{"compound": "CsRb3TeHI", "space_group": "Imm2", "system": "under +1.5% shear between [100] and [010]", "method": "PET-MAD-S 1.6 (machine-learned potential)", "energy relative to the unstrained cell [meV/atom]": 0.227, "shear stress [GPa]": 0.094}
{"compound": "ω-Nb", "space_group": "P6/mmm", "system": "-1.5% uniaxial strain along [1-100]", "method": "GFN1-xTB (tight binding)", "energy relative to the unstrained cell [meV/atom]": -0.306, "uniaxial stress, positive in tension [GPa]": 0.229}
{"compound": "cubic stannous telluride", "system": "uniaxial strain ε = +2% along [110]", "method": "PET-MAD-S 1.6 (machine-learned potential)", "energy relative to the unstrained cell [meV/atom]": 1.502, "uniaxial stress, positive in tension [GPa]": 0.732}
{"compound": "ordered Cd0.25Mg0.75S0.5Te0.5", "space_group": "Pm", "system": "biaxial ε_∥ = -1.5%, (001) plane", "method": "PET-MAD-S 1.6 (machine-learned potential)", "energy relative to the unstrained cell [meV/atom]": 3.204, "mean in-plane stress, positive in tension [GPa]": -1.253}
{"compound": "delafossite YCuO2", "space_group": "R-3m", "system": "+2% uniaxial strain along [11-20]", "method": "r2SCAN+D3(BJ)", "energy relative to the unstrained cell [meV/atom]": 2.832, "uniaxial stress, positive in tension [GPa]": 2.979}
{"compound": "In7As2Sb5", "space_group": "R3m", "system": "uniaxial strain ε = +1.5% along [11-20]", "method": "PBEsol", "energy relative to the unstrained cell [meV/atom]": 1.131, "uniaxial stress, positive in tension [GPa]": 0.737}
{"compound": "Ca2MgPAs", "space_group": "Cmc2_1", "system": "biaxial ε_∥ = +2.4%, (010) plane", "method": "PBEsol", "energy relative to the unstrained cell [meV/atom]": 8.148, "mean in-plane stress, positive in tension [GPa]": 2.216}
{"compound": "zinc blende cadmium(II) telluride", "system": "under +1.5% shear between [001] and [110]", "method": "PBEsol", "energy relative to the unstrained cell [meV/atom]": 0.476, "shear stress [GPa]": 0.298}
{"compound": "iron monosilicide (FeSi)", "space_group": "Pm-3m", "system": "ε_biax = +2% in the (110) plane, all other strains zero", "method": "PBEsol", "energy relative to the unstrained cell [meV/atom]": 14.28, "mean in-plane stress, positive in tension [GPa]": 10.53}
{"compound": "NbNi3", "space_group": "Pmmn", "system": "uniaxial strain ε = -2% along [010]", "method": "PET-OMAD-S (machine-learned potential)", "energy relative to the unstrained cell [meV/atom]": 4.570, "uniaxial stress, positive in tension [GPa]": -6.294}
{"compound": "tetragonal strontium tungsten oxide", "system": "under uniaxial strain of +1.5% in the [110] direction, other dimensions fixed", "method": "MACE-MPA-0 (machine-learned potential)", "energy relative to the unstrained cell [meV/atom]": 1.215, "uniaxial stress, positive in tension [GPa]": 1.631}
{"compound": "GaAl3P2Sb2", "space_group": "P-4m2", "system": "+1% uniaxial strain along [001]", "method": "MS-B86bl", "energy relative to the unstrained cell [meV/atom]": -0.333, "uniaxial stress, positive in tension [GPa]": 0.698}
{"compound": "Ag2CdGeSeTe3", "space_group": "Cm", "system": "uniaxial strain ε = +2% along [100]", "method": "SG4", "energy relative to the unstrained cell [meV/atom]": 1.283, "uniaxial stress, positive in tension [GPa]": 0.706}
{"compound": "2H-SiC", "space_group": "P63mc", "system": "-1.5% uniaxial strain along [0001]", "method": "GFN1-xTB (tight binding)", "energy relative to the unstrained cell [meV/atom]": 3.610, "uniaxial stress, positive in tension [GPa]": -6.822}
{"compound": "Ga5AlN6", "space_group": "Cmmm", "system": "biaxial ε_∥ = +2%, (001) plane", "method": "MACE-MPA-0 (machine-learned potential)", "energy relative to the unstrained cell [meV/atom]": 5.928, "mean in-plane stress, positive in tension [GPa]": 4.732}
{"compound": "SrPb2O2I2", "space_group": "C2/m", "system": "+2% biaxial strain in the (001) plane", "method": "rVV10", "energy relative to the unstrained cell [meV/atom]": 4.305, "mean in-plane stress, positive in tension [GPa]": 1.185}
{"compound": "cadmoselite (cadmium(II) selenide)", "system": "under +3.38% shear between [1-100] and [0001]", "method": "LDA", "energy relative to the unstrained cell [meV/atom]": 1.103, "shear stress [GPa]": 0.388}
{"compound": "zinc-blende MgSe", "space_group": "F-43m", "system": "+0.75% biaxial strain in the (111) plane", "method": "PET-MAD-S 1.6 (machine-learned potential)", "energy relative to the unstrained cell [meV/atom]": 0.872, "mean in-plane stress, positive in tension [GPa]": 0.681}
{"compound": "Ca2InSbO6", "space_group": "C2/m", "system": "biaxial ε_∥ = +1.6%, (100) plane", "method": "r2SCAN", "energy relative to the unstrained cell [meV/atom]": 6.156, "mean in-plane stress, positive in tension [GPa]": 4.781}
{"compound": "wurtzite BP", "space_group": "P63mc", "system": "+0.5% biaxial strain in the (10-10) plane", "method": "GFN1-xTB (tight binding)", "energy relative to the unstrained cell [meV/atom]": 0.762, "mean in-plane stress, positive in tension [GPa]": 2.024}
{"compound": "ScAg3As2O8", "space_group": "C2/m", "system": "under uniaxial strain of +3% in the [010] direction, other dimensions fixed", "method": "MACE-MPA-0 (machine-learned potential)", "energy relative to the unstrained cell [meV/atom]": 4.818, "uniaxial stress, positive in tension [GPa]": 3.524}
{"compound": "beta-dimagnesium silicide", "system": "uniaxial strain ε = -1.2% along [001]", "method": "WC", "energy relative to the unstrained cell [meV/atom]": 1.081, "uniaxial stress, positive in tension [GPa]": -1.349}
{"compound": "BaSrAsI", "space_group": "R3m", "system": "+1.6% biaxial strain in the (11-20) plane", "method": "LDA", "energy relative to the unstrained cell [meV/atom]": 3.231, "mean in-plane stress, positive in tension [GPa]": 0.894}
{"compound": "MgCd3S4", "space_group": "P3m1", "system": "+3% uniaxial strain along [0001], other dimensions held", "method": "LDA", "energy relative to the unstrained cell [meV/atom]": 6.009, "uniaxial stress, positive in tension [GPa]": 2.938}
{"compound": "InAl2B2N5", "space_group": "Imm2", "system": "+3% uniaxial strain along [001]", "method": "PBEsol", "energy relative to the unstrained cell [meV/atom]": 8.876, "uniaxial stress, positive in tension [GPa]": 10.59}
{"compound": "C54 TiGe2", "space_group": "Fddd", "system": "-1% biaxial strain in the (100) plane", "method": "PET-OMat-S (machine-learned potential)", "energy relative to the unstrained cell [meV/atom]": 2.963, "mean in-plane stress, positive in tension [GPa]": -2.954}
{"compound": "CaBi", "space_group": "P6_3/mmc", "system": "biaxial ε_∥ = +1.6%, (0001) plane", "method": "r2SCAN+SOC", "remark": "doubtful", "energy relative to the unstrained cell [meV/atom]": 4.383}
{"compound": "Ba2AuP", "space_group": "Fm-3m", "system": "ε_biax = +1.5% in the (111) plane, all other strains zero", "method": "r2SCAN", "energy relative to the unstrained cell [meV/atom]": 3.870, "mean in-plane stress, positive in tension [GPa]": 1.299}
{"compound": "TaPtAl", "space_group": "F-43m", "system": "uniaxial strain ε = -2.4% along [110]", "method": "LDA", "energy relative to the unstrained cell [meV/atom]": 7.463, "uniaxial stress, positive in tension [GPa]": -5.448}
{"compound": "MgBi4O8", "space_group": "P-1", "system": "-1% biaxial strain in the (001) plane", "method": "PET-OMAD-S+D3(BJ) (machine-learned potential)", "energy relative to the unstrained cell [meV/atom]": 1.676, "mean in-plane stress, positive in tension [GPa]": -1.883}
{"compound": "RbCsMgBrCl3", "space_group": "I4mm", "system": "biaxial ε_∥ = +1%, (001) plane", "method": "r2SCAN", "energy relative to the unstrained cell [meV/atom]": 0.890, "mean in-plane stress, positive in tension [GPa]": 0.442}
{"compound": "Ag2HgGeSe2Te2", "space_group": "Fmm2", "system": "uniaxial strain ε = +3% along [100]", "method": "r2SCAN+D3(BJ)-ATM", "energy relative to the unstrained cell [meV/atom]": 2.247, "uniaxial stress, positive in tension [GPa]": 0.793}